First-principles data

RPBE//rev-vdW-DF2 predicts that the reaction Mo(s) + MoCl4(g) → 2 MoCl2(s) (remark: this method missed its lab check, putting depositions too far uphill) has an E_elec(products) − E_elec(reactants) of -1.09 eV, a ΔG_rxn (200 °C, each gas at 1 bar) of 0.12 eV, a ΔG_rxn (300 °C, each gas at 1 bar) of 0.36 eV and a ΔG_rxn (400 °C, each gas at 1 bar) of 0.59 eV.

optB88-vdW//rev-vdW-DF2 predicts that the reaction Ti(N(CH3)2)3Cp(g) + 3/2 [AlI3]2(g) + 11/2 H2(g) → Al3Ti(s) + 3 CH3NCH2(g) + 5/2 C2H4(g) + 9 HI(g) (remark: this method missed its lab check, putting depositions too far uphill) has an E_elec(products) − E_elec(reactants) of 14.69 eV, a ΔG_rxn (200 °C, each gas at 1 bar) of 9.16 eV, a ΔG_rxn (300 °C, each gas at 1 bar) of 8.11 eV and a ΔG_rxn (400 °C, each gas at 1 bar) of 7.08 eV.

RPBE//rev-vdW-DF2 gives the reaction Mo(CH2CHCH2)Cp(CO)2(g) + 16/3 O3(g) → Mo(s) + 8 CO2(g) + 2 CO(g) + 5 H2(g) (remark: this method missed its lab check, putting depositions too far uphill) an E_elec(products) − E_elec(reactants) of -37.79 eV, a ΔG_rxn (200 °C, each gas at 1 bar) of -43.86 eV, a ΔG_rxn (300 °C, each gas at 1 bar) of -44.97 eV and a ΔG_rxn (400 °C, each gas at 1 bar) of -46.08 eV.

rev-vdW-DF2 gives the reaction Co(iPr-dad)2(g) + 1/3 Si3H8(g) → CoSi(s) + 2 CH3CH(CH3)NCCHNC(CH3)CH3(g) + 10/3 H2(g) (iPr-dad: 1,4-diisopropyl-1,4-diazabutadiene) (remark: this method missed its lab check, putting depositions too far uphill) an E_elec(products) − E_elec(reactants) of 2.22 eV, a ΔG_rxn (200 °C, each gas at 1 bar) of -1.22 eV, a ΔG_rxn (300 °C, each gas at 1 bar) of -1.82 eV and a ΔG_rxn (400 °C, each gas at 1 bar) of -2.42 eV.